{"formula": "rhombohedral Ag3LuBr6", "sg": "No. 146", "case": "cell parameters taken from Na3LuBr6", "xc": "r2SCAN", "remark": "without LO-TO splitting", "top optical phonon [cm-1]": 165}
{"formula": "orthorhombic CuCrO2", "sg": "No. 63", "case": "+1.5% axial strain in the [100] direction", "xc": "optPBE-vdW", "net moment [μB/atom]": 0.00}
{"formula": "trigonal Ir2Ni", "sg": "No. 164", "case": "-2% axial strain in the [11-20] direction", "xc": "HISS", "net moment [μB/atom]": 0.38}
{"formula": "tetragonal Tl2ZnSiTe4", "sg": "No. 121", "xc": "PBEsol", "volume [Å³/atom]": 29.1}
{"formula": "V2Mn3Al", "sg": "Cmmm", "case": "+1.6% uniaxial strain along [100]", "xc": "r2SCAN", "remark": "doubtful; without LO-TO splitting", "top optical phonon [cm-1]": 346}
{"formula": "tetragonal Mo5Nb3", "sg": "No. 123", "case": "cell parameters taken from Ta5Nb3", "xc": "WC", "density of states within about 0.2 eV of the Fermi level [states/eV per atom]": 0.571}
{"formula": "triclinic Cu2CdSiS2TeSe", "sg": "No. 1", "xc": "WC", "remark": "doubtful", "hole mass (harmonic mean over directions) [m_e]": 0.742}
{"formula": "rhombohedral ordered SnZnS0.5Se1.5", "sg": "No. 160", "xc": "LDA", "energy of formation [eV/atom]": -0.42}
{"formula": "orthorhombic Al2NP", "sg": "No. 31", "case": "+1.5% biaxial strain parallel to (001)", "xc": "HSE06", "calculated smallest direct gap [eV]": 1.065}
{"formula": "rhombohedral RbScSe2", "sg": "No. 166", "xc": "PBEsol", "remark": "without LO-TO splitting", "top optical phonon [cm-1]": 270}
{"formula": "WIr3O8", "sg": "R-3", "xc": "r2SCAN", "density [g/cm³]": 12.47, "mean distance to the nearest neighbour [Å]": 1.976, "lattice constant a [Å]": 6.923, "lattice constant c [Å]": 8.552, "mean distance from the W site to its 6 nearest neighbours [Å]": 1.958}
{"formula": "InAl5P3Bi3", "sg": "P3m1", "xc": "PET-MAD-S 1.6 (machine-learned potential)", "shear modulus (Hill average) [GPa]": 26.85, "Young's modulus (Hill average) [GPa]": 69.37, "elastic constant C11 [GPa]": 89.11, "elastic constant C12 [GPa]": 34.75, "elastic constant C13 [GPa]": 34.76, "elastic constant C33 [GPa]": 116.8}
{"formula": "orthorhombic Cs3AgO2", "sg": "No. 72", "xc": "rev-vdW-DF2", "remark": "doubtful: it includes the strain energy of another functional's geometry", "energy of formation [eV/atom]": -1.00}
{"formula": "cubic RuSn", "sg": "No. 221", "xc": "PET-OMAD-S (machine-learned potential)", "volume [Å³/atom]": 16.3}
{"formula": "cubic CsRbSe", "sg": "No. 216", "xc": "HSE06", "mean electron mass [m_e]": 0.34}
{"formula": "trigonal ordered Mg0.25Hg0.25Zn0.5Se", "sg": "No. 156", "xc": "LDA", "volume [Å³/atom]": 24.3}